When the adsorbed product of the step O-H* + O-ZnEt* → (O)2Zn* + C2H6 (earlier: ZnEt2 binds at O-H and loses Et as C2H6) on amorphous InGaZnO4 with 6.9 OH per nm² (coverage 0.86 per nm²) is calculated with r2SCAN on r2SCAN+rVV10 geometries (remark: one small patch, and a learned potential made the glass; the surface is metastable, as it has a lower form; the product may have lower forms), the vacuum-level shift upon adsorption (vs. the adsorbate-free surface) is 0.17 eV.

We ran r2SCAN on r2SCAN+rVV10 geometries on intact adsorbed TiI4 on α-cristobalite SiO2(101) with 4.9 single silanols per nm² (coverage 0.61 per nm²) and found that its vacuum-level shift upon adsorption (vs. the adsorbate-free surface) is 0.26 eV.

We ran r2SCAN on r2SCAN+rVV10 geometries on intact adsorbed HF on Si₃N₄(0001) (β phase, NH₂: 6.0 nm⁻², NH: 6.0 nm⁻²) (coverage 0.67 × 10¹⁴ cm⁻²) and found that its vacuum-level shift upon adsorption (vs. the adsorbate-free surface) is 0.53 eV.

When reacted BF3 (split into CH3BF2 (with CH3 from the slab, with no bond to the surface) and F (on Si)) on Si(111)–CH₃ (one Si–CH₃ bond on each surface Si) (coverage 0.87 × 10¹⁴ cm⁻²) is calculated with r2SCAN on r2SCAN+rVV10 geometries (remark: other products may be lower), the vacuum-level shift upon adsorption (vs. the adsorbate-free surface) is 0.15 eV.

We ran r2SCAN on r2SCAN+rVV10 geometries on intact adsorbed MeCHO on amorphous HfO₂ surface at a coverage of 6.7 OH per nm² (coverage 0.84 × 10¹⁴ cm⁻²) (remark: one small patch, and a learned potential made the glass; a bond of the surface opens) and found that its vacuum-level shift upon adsorption (vs. the adsorbate-free surface) is 0.20 eV.

We ran r2SCAN on r2SCAN+rVV10 geometries on intact adsorbed MoOCl4 on clean α-Al₂O₃(0001) surface (coverage 0.73 × 10¹⁴ cm⁻²) (remark: partly dissociated, with a bond stretched by over 18%; a bond of the surface opens) and found that its vacuum-level shift upon adsorption (vs. the adsorbate-free surface) is 0.40 eV.

We ran r2SCAN on r2SCAN+rVV10 geometries on the adsorbed product of the step O-H* + MoO2Cl2 → O-MoO2Cl* + HCl on OH/H-terminated GaAs(110) (one OH on each top-layer Ga, one H on each top-layer As) (coverage 0.74 × 10¹⁴ cm⁻²) (remark: the surface is metastable, as it has a lower form; the product may have lower forms) and found that its vacuum-level shift upon adsorption (vs. the adsorbate-free surface) is 0.32 eV.

We ran r2SCAN on r2SCAN+rVV10 geometries on the adsorbed product of the step Ge-H* + SiMe3(NMe2) → Ge-NMe2* + SiHMe3 on H–Ge(100)(2×1) with one Ge–H bond per dimer atom (coverage 0.78 × 10¹⁴ cm⁻²) (remark: the product may have lower forms) and found that its vacuum-level shift upon adsorption (vs. the adsorbate-free surface) is -0.16 eV.

We ran r2SCAN on r2SCAN+rVV10 geometries on the adsorbed product of the step N-H* + AlEt3 → N-AlEt2* + C2H6 on AlN(10-10), with one NH2 on each top Al and one H on each top N (coverage 1.08 per nm²) (remark: the product may have lower forms) and found that its vacuum-level shift upon adsorption (vs. the adsorbate-free surface) is 0.29 eV.

We ran r2SCAN on r2SCAN+rVV10 geometries on reacted Hf(NMe2)4 (turned into C8H25HfN4 (with H from the slab, on O and Ti)) on hydroxylated (001) surface of anatase TiO₂ with 4.7 terminal OH groups per nm² (coverage 0.78 × 10¹⁴ cm⁻²) (remark: the real surface's full reconstruction is left out; other products may be lower) and found that its vacuum-level shift upon adsorption (vs. the adsorbate-free surface) is -1.04 eV.

When reacted SF6 (split into F4S (with no bond to the surface) and 2 × F (on Si)) on Si₀.₅Ge₀.₅(100)-2×1 with 1 ML of H (one on every dimer atom) (coverage 0.82 × 10¹⁴ cm⁻²) is calculated with r2SCAN on r2SCAN+rVV10 geometries (remark: one random arrangement of the alloy; other products may be lower), the vacuum-level shift upon adsorption (vs. the adsorbate-free surface) is 0.29 eV.